{"formula": "amorphous In-Ga-Zn oxide (In:Ga:Zn = 1:3:6)", "case": "In atom (with a share of the trapped electrons; neighbours O at 2.09, 2.18, 2.32, 2.57 and 2.61 Å; nearest metal Zn at 2.78 Å; 1.91 Å from the defect) at an O vacancy (charge 0; the missing O was bonded to 1 In and 2 Zn; nearest metals Zn at 1.6 Å, Zn at 1.7 Å, In at 1.9 Å, Zn at 3.0 Å and Zn at 3.0 Å)", "xc": "HSE06 ΔSCF on r²SCAN geometries", "remark": "not checked against measurements; a learned potential made the glass", "In 3d chemical shift in binding energy, referenced to the average of all In sites in the defect-free film [eV]": -0.16}